DFT results

Within B2GP-PLYP-D3(BJ)//ωB97X-D3(BJ), the gas-phase DI process e⁻ + CuF(NH2) → 2e⁻ + CuF⁺ + NH2 (remark: not checked against measurements) is found to have a thermochemical threshold energy at 0 K of 12.79 eV.
Within harmonic transition-state theory on optB88-vdW//rev-vdW-DF2, O2* → 2 O* on Cp-precovered Ru(0001) (1.9 Cp/nm²) (surface cell area 1.59 nm²) (remark: the same calculation in rev-vdW-DF2 missed its lab check on clean surfaces' barriers; an adsorbed state may be short-lived; the saddle is mainly another motion than the bond's breaking) is found to have a log10 of the forward rate constant in s⁻¹ (200 °C) of 10.6, a log10 of the forward rate constant in s⁻¹ (300 °C) of 10.9 and a log10 of the forward rate constant in s⁻¹ (400 °C) of 11.1.
Within rev-vdW-DF2, the cyclic adsorbate cyclo[CH2CH2CH2CH2CHCH] on an Ir(211) slab is found to have a shortest bond from adsorbate C to surface Ir of 2.13 Å, a shortest bond from adsorbate H to surface Ir of 1.91 Å, a C-H bond length within the adsorbate of 1.17 Å and a longest C-C bond length within the adsorbate of 1.53 Å.
Within LDA on r2SCAN+rVV10 geometries, an unsupported 8-cation-layer (101) slab cleaved from ferroelectric o-ZrO2 (Pca21) (c as the polar axis, unpassivated) (remark: not checked against measurements; it may have no barrier to the lower form; only metastable) is found to have a vacuum level at the polarization's positive face minus that at its negative face of -1.53 eV.